optB86b-vdW on r2SCAN geometries run on Ru (P63/mmc), Hf migration by the vacancy mechanism, on Ru's site, paired with a vacancy of Ru (remark: the same calculation in r2SCAN missed its lab check on differences between solutes) finished: E_a for diffusion, equilibrium c_v = 4.79 eV, Q at fixed vacancy concentration = 1.86 eV
scalar-relativistic r2SCAN run on two-atom system of uncharged P and Rh in free space, lowest electronic state found finished: HOMO eigenvalue at an interatomic distance of 0.2 Å = -6.78 eV, HOMO eigenvalue at an interatomic distance of 0.25 Å = -6.97 eV, HOMO eigenvalue at an interatomic distance of 0.3 Å = -7.06 eV, HOMO eigenvalue at an interatomic distance of 0.35 Å = -5.46 eV, HOMO eigenvalue at an interatomic distance of 0.4 Å = -5.29 eV, HOMO eigenvalue at an interatomic distance of 0.45 Å = -5.12 eV
RPBE on rescaled rev-vdW-DF2 geometries run on Cl substituting for one Si atom in the outermost atomic layer of Si-terminated ZrSi2(021), axes c < a < b, Cl relaxes off the site (remark: the same calculation in rev-vdW-DF2 missed its lab check on pure metals) finished: substitutional formation energy E_f (μ_Cl from gaseous HCl minus 1/2 H2, μ_Si from bulk solid Si) = -1.41 eV, energy change on moving the impurity to this site from an equivalent site 5.6 Å below the surface = -3.98 eV
scalar-relativistic r2SCAN run on two-atom system of uncharged Mg and Br in free space, lowest electronic state found, head-on collision, by centre-of-mass energy (remark: not checked against measurements) finished: internuclear separation at closest approach for E = 3000 eV = 0.312 Å
r²SCAN run on gold, substitutional tungsten dopant (remark: the same calculation in PBEsol missed its lab check) finished: relaxation volume = -0.7 Å³, slope of the defect formation energy versus biaxial strain in the (111) plane (tensile positive) = 4 meV/%, strain derivative of the defect formation energy under uniaxial tension along [100] = 0 meV/%
ωB97X-D3(BJ) run on Rh(CH2CHCH2)(CO)2 + SiH4 → Rh(SiH3)(CO)2 + CH3CHCH2 (silylation, gas phase) finished: singlet TS entropy with respect to the isolated reactants (step 1 of 2, 298 K, 1 bar) = -141.7 J/(mol K), zero-point energy contribution to the transition-state enthalpy relative to the separated reactants (singlet pathway, step 1 of 2) = 5.4 kJ/mol
ωB97M-V//r2SCAN+rVV10 run on clean MgO(100) surface, reaction Mg* + 2 CF3COOH(g) → Mg vacancy holding 2 H + Mg(CF3COO)2(g) at a top Mg atom (originally bonded to 5 O), 1.41 nm² cell (remark: r2SCAN+rVV10 missed its lab check on which materials etch) finished: overall reaction energy per atom removed = 0.61 eV
rev-vdW-DF2 run on the reaction Al(iPr-amd)(CH3)* → Al(CH3)* + iPr-amd* on Al/Ni-terminated NiAl(110), iPr-amd: N,N'-diisopropylacetamidinate (remark: DFT didn't follow the whole path) finished: Al-N bond length in the transition state (breaking bond) = 3.63 Å, absolute value of the transition-state imaginary frequency, frozen slab = 31 1/cm, q_Bader(ads) at the TS = -0.13 e, ΔZPE‡ (forward) = -0.05 eV
harmonic transition-state theory on RPBE//rev-vdW-DF2 run on reaction SiCl2SiCl3* → SiCl3* + SiCl2* on Si-terminated tetragonal MoSi2(112) precovered with 7.3 N per nm², 1.24 nm² cell (remark: the surface itself rearranges; the layer has a lower arrangement that the search missed; may include a further rebuilding of the surface; a lower path, on which other bonds change too, may exist) finished: decadic logarithm of the forward rate coefficient in s⁻¹ at 200 °C = -6.5, decadic logarithm of the forward rate coefficient in s⁻¹ at 300 °C = -3.2, decadic logarithm of the forward rate coefficient in s⁻¹ at 400 °C = -0.8
PW6B95-D3(BJ)//ωB97X-D3(BJ) run on abstraction reaction SnCl4 + CH3 → SnCl3 + CH3Cl in the gas phase finished: enthalpy of reaction at 298 K = -17.5 kJ/mol
r²SCAN run on gallium(III) nitride, defect pair of hydrogen in an interstitial position and hydrogen in an interstitial position, charge 0, C3v symmetry, local vibrational mode: the highest of 3, mainly a stretch of H-H finished: anharmonic fundamental wavenumber without mode coupling = 4178 1/cm, anharmonic first-overtone frequency = 8101 1/cm, anharmonic fundamental wavenumber with deuterium substituted for both hydrogen atoms = 3008 1/cm, anharmonic H/D frequency ratio = 1.389, relative frequency shift due to anharmonicity Δν_anh/ν_harm = -5.7 %
transition-state theory on optB88-vdW//r2SCAN+rVV10 run on SiC (4H polytype, (0001) surface, one OH bound to each top Si), MoOCl4 adsorbed, 0.98 nm² cell (remark: not checked against measurements; an electron probably moves on adsorption; on the hexagonally stacked one of this polytype's two terraces) finished: Arrhenius E_a for molecular desorption at 250 °C = 0.58 eV, log10 k_des (k_des in s⁻¹) for desorption of the intact molecule at 150 °C = 9.8, log10 k_des (k_des in s⁻¹) for desorption of the intact molecule at 250 °C = 11.1, log10 k_des (k_des in s⁻¹) for desorption of the intact molecule at 350 °C = 12.0, log10 k_des (k_des in s⁻¹) for desorption of the intact molecule at 450 °C = 12.6
PBE0-D3(BJ)//ωB97X-D3(BJ) run on gas-phase dissociative electron attachment e⁻ + MoMe6 → MoMe5⁻ + CH3 (remark: not checked against measurements) finished: 0 K thermochemical threshold energy = -0.23 eV
one-shot HSE06 on r2SCAN+rVV10 orbitals and geometries run on free-standing HfO2 slab (parent phase: non-polar orthorhombic Pbcn, orientation: (101), cation layers: 8), indexed on a 4.9 × 5.7 × 5.2 Å cell, bare (remark: not checked against measurements; the k-mesh can miss a band edge) finished: mean ionization potential (IP) of the top and bottom surfaces = 7.56 eV, average electron affinity (EA) of the top and bottom surfaces = 1.99 eV, computed band gap (counting any surface states) = 5.57 eV
PBE0-D3(BJ)//ωB97X-D3(BJ) run on gaseous NbO(OMe)3, name: trimethoxooxoniobium (remark: not checked against measurements) finished: ionization energy without geometry relaxation = 9.73 eV, adiabatic ionization energy = 9.33 eV, AEA = 0.04 eV, vertical electron detachment energy of the anion = 1.14 eV
RPBE run on hydrogen at the coincidence-lattice interface of iridium (111) with the nitrogen-terminated (0001) face of WC-type TaN, one solute atom per 1.02 nm², matched at 16:13 surface cells, rotated by 13.9°, TaN strained by 2.7% and 2.7% (remark: the same calculation in r2SCAN missed its lab check; an idealized interface, with no sites tried inside the TaN; the fracture surfaces are metastable) finished: free-surface minus interface segregation energy per solute atom (Rice-Wang, negative = embrittling), with the solute on the Ir fracture surface = -0.60 eV
CCSD(T)//ωB97X-D3(BJ) run on the gas-phase dissociative electron attachment e⁻ + CHI → CI + H⁻ (remark: not checked against measurements; a ground state's spin is unsure; spin-contaminated) finished: 0 K thermochemical threshold energy = 2.69 eV
HSE06 run on α-quartz SiO2 (P3221), Os on Si's site, net spin 0 μB at charge 0 and 1 μB at charge -1, in a metastable form at charge -1 (remark: the spin is unsure; a lower electronic state was found) finished: (0/1-) CTL above the VBM = 5.28 eV, (0/1-) CTL below the CBM = 2.55 eV
r²SCAN run on amorphous ZnSnO3 with one added Cu atom, charge +1, mean over cells' lowest sites (remark: a learned potential made the glass) finished: electrons lost by Cu according to Bader charge analysis = 0.73 e, total spin magnetic moment = 0 μB
scalar-relativistic CCSD(T) run on two-atom system of uncharged Zn and Te in free space, lowest electronic state found, head-on collision, by centre-of-mass energy (remark: not checked against measurements) finished: internuclear separation at closest approach for E = 1 eV = 1.940 Å, internuclear separation at closest approach for E = 3 eV = 1.816 Å, internuclear separation at closest approach for E = 10 eV = 1.606 Å, internuclear separation at closest approach for E = 30 eV = 1.371 Å, internuclear separation at closest approach for E = 100 eV = 1.106 Å, internuclear separation at closest approach for E = 300 eV = 0.882 Å
r2SCAN with HSE06 band edges run on cuprite dicopper oxide, boron incorporated on the oxygen sublattice (remark: spin-orbit coupling matters here, and is left out; the carriers probably lie mostly on the host's atoms) finished: (1+/0) CTL above the VBM = 1.00 eV, (1+/0) CTL below the CBM = 1.03 eV, (0/1-) CTL above the VBM = 1.39 eV, (0/1-) CTL below the CBM = 0.65 eV
PBEsol on rescaled r2SCAN geometries run on elemental silver (Fm-3m), suspended 1.31 nm diameter [111]-oriented nanowire, 55 atoms per repeat, 300 K, current along the wire (remark: not checked against measurements; the k-mesh may miscount a channel) finished: G_ball = 9.09 G₀, ballistic conductance normalised to cross-sectional area = 0.540 ×10¹⁵ S/m², ballistic G/A as a fraction of the bulk value = 0.613, conductivity ratio σ/σ_bulk assuming equal, constant relaxation times = 0.342
rev-vdW-DF2 run on cyclo-C(CH2CH3)(SiCl3)CHCHCHCH adsorption structure on NiSi(111) with Ni/Si surface termination (remark: this method missed its lab check) finished: energy of adsorption (negative = exothermic) = -1.78 eV, formation energy relative to CH4(g), SiH4(g), HCl(g) and H2(g) = 2.87 eV
transition-state theory on ωB97M-V//PBE0-D3(BJ) run on the gas-phase reaction Te(NiPr2)2 → TeH(NiPr2) + iPrN=CMe2 (remark: not checked against measurements; unsure, as CCSD(T) disagrees) finished: log10 of the high-pressure-limit rate constant in s⁻¹ at 200 °C = -9.7, log10 of the high-pressure-limit rate constant in s⁻¹ at 300 °C = -5.7, log10 of the high-pressure-limit rate constant in s⁻¹ at 400 °C = -2.8